Calculated properties

Task: estimate the DFT-PBEsol result for Sc on the Y site (15-fold site) in Co₁₂Y₂P₇ in P-6 (1 in 4).
Answer: ΔE_sub -0.06 eV

Q: What does r2SCAN+D3(BJ) give for the (001) facet of ScYO₃ in Pnma (10.8 Å film)?
A: The calculated minimum direct band gap is 4.130 eV.

Task: estimate the r2SCAN+D3(BJ)-ATM result for V2Pd3 in I4/mmm (remark: doubtful: it includes the strain energy of another functional's geometry).
Answer: ΔH_f -0.22 eV per atom

Q: What does r2SCAN+D3(BJ) give for the (10-10) facet of Zn₂MgO₃ in P-3m1 (10.4 Å film)?
A: The E_surf is 2.96 J/m².

Q: What does DFT (LDA) give for Y3ZrIr8 in Cm (remark: doubtful: the average over energy may be far from the value at the Fermi level itself, and can even change the other way)?
A: The DOS within ~0.4 eV of E_F is 0.742 states/eV per atom.

Q: What does TM give for a neutral La vacancy in La2CuZnSi2 in P-6m2 (24-atom cell)?
A: The DOS within ~0.4 eV of E_F is 0.553 states/eV per atom.

Task: estimate the DFT-HSE06 result for a neutral vacant Si site (next to 4 Si) in GeSi₂ in P6₃/mmc (36-atom cell, Si-rich) (remark: doubtful: it includes the strain energy of another functional's geometry).
Answer: energy of formation 4.06 eV

Q: What does Stillinger-Weber (force field) give for Zn₅Se₂Te₃ in Imm2?
A: The mean atomic volume is 26.1 Å³/atom.

Task: estimate the r2SCAN-L result for CoPd3 in P63/mmc.
Answer: net spin moment 0.77 Bohr magnetons per atom
Measurements on CoPd3 (phase not stated) find a saturation moment per atom of 0.85 μB (extrapolated to 0 K and infinite field, magnetic induction).

Q: What does mBEEF give for the (100) facet of NiCo₃ in Pmmn (7.9 Å film)?
A: The net spin moment is 1.52 Bohr magnetons per atom.

Task: estimate the HISS result for Zn₆Pt₃Ba₂ in P-62m.
Answer: calculated band gap 0.00 eV

Q: What does TASK give for a 2D sheet of SnHf₂Se₆ in P-31m (4 layers)?
A: The VBM depth below vacuum is 6.22 eV.

Q: What does DFT (LDA) give for a neutral vacant Sc site (site 2 of 2) in VZnSc₂O₆ in P1 (30-atom cell)?
A: The net spin magnetisation per cell is 0.000 μB and the max. atomic spin moment m_s is 0.000 μB.

Q: What does DFT-HSE06 give for CoRu3Ni3 in Imm2 (remark: doubtful: the cell isn't fully relaxed)?
A: The ΔH_f is 0.09 eV per atom.

Task: estimate the r2SCAN+D3(BJ)-ATM result for VMg₄O₅ in I4/m (remark: not the ground state; doubtful).
Answer: hole conductivity effective mass (directional harmonic mean) 2.702 m0

Task: estimate the DFT-PBEsol result for Si on the O site (3-fold site) in lakargiite (ZrCaO₃) (1 in 24).
Answer: ΔE_sub 10.70 eV

Q: What does DFT-PBEsol give for the (100) facet of Mn₂LuGe₂ in I4/mmm (3.8 Å film)?
A: The net spin moment is 1.12 Bohr magnetons per atom.

Q: What does DFT-r2SCAN give for Si on the Ge site in ZrNi₂Ge₂ in I4/mmm (1 in 10)?
A: The ΔE_sub is -0.68 eV.

Q: What does DFT-PBEsol give for the (111) facet of Tl₃Ca in Pm-3m (5.5 Å film) (remark: doubtful)?
A: The DOS within ~0.2 eV of E_F is 0.507 states/eV per atom.

Q: What does DFT-HSE06 give for V2MoRu in P4/mmm?
A: The DOS within ~0.4 eV of E_F is 0.378 states/eV per atom.

Q: What does SevenNet-0 (machine-learned potential) give for Ti on the Sc site (4-fold site) in CrSc₂C₂ in C2/m (1 in 12)?
A: The ΔE_sub is -0.21 eV.

Q: What does DFT-PBEsol give for the (11-20) surface of Ni3Si4 in R-3m (3.6 Å film) (remark: doubtful)?
A: The DOS within ~0.2 eV of E_F is 0.560 states/eV per atom.

Q: What does rMS-RPBEl give for neutral antisite In on the Ca sublattice in Al₄InAu₃Ca₂ in P-4m2 (30-atom cell)?
A: The DOS within ~0.4 eV of E_F is 0.404 states/eV per atom.

Q: What does DFT-PBEsol give for a neutral vacant Sc site in Bi₃ScO₆ in P2₁/c (40-atom cell)?
A: The net spin magnetisation per cell is 1 μB and the max. atomic spin moment m_s is 0.178 μB.

Task: estimate the DFT-PBEsol result for Cl substituting for P (4-fold site) in Sr2Pd4P3 in I-4m2 (1 in 15).
Answer: ΔE_sub 0.45 eV

Q: What does PBEsol+D3 give for a neutral vacant In site (next to 1 As and 3 P) in Ga₅In₂P₂As₅ in Cm (42-atom cell, from the pure elements) (remark: doubtful: it includes the strain energy of another functional's geometry)?
A: The energy of formation is 4.01 eV.

Q: What does DFT-r2SCAN give for W on the Cu site in infinite-layer CuSrO₂ (1 in 8)?
A: The ΔE_sub is -2.38 eV.

Task: estimate the r2SCAN+rVV10 result for FeNiZn2 in P4mm.
Answer: DOS within ~0.4 eV of E_F 0.451 states/eV per atom, degree of spin polarisation around E_F -37.04 % and max. atomic spin moment m_s 2.941 μB

Task: estimate the rVV10 result for W on the Sn site (6-fold site) in Sn₃O₄ in P2₁/c (1 in 12) (remark: doubtful: the moment doesn't fit the electron count, so bands are partly filled on this k-mesh).
Answer: net spin magnetisation per cell 0.963 μB and max. atomic spin moment m_s 0.454 μB

Q: What does DFT-r2SCAN give for Pt on the Cd site in stannite SnCdCu₂S₄ (1 in 4)?
A: The ΔE_sub is 2.09 eV.

Task: estimate the DFT-PBEsol result for a (001) film of NiSi (about 11 Å thick, with Ir for the outermost Ni).
Answer: WF 4.74 eV

Task: estimate the DFT-PBEsol result for a neutral vacant Nb site (site 3 of 4) in Nb₃TaP₄ in P1 (32-atom cell, from the pure elements).
Answer: energy of formation 4.90 eV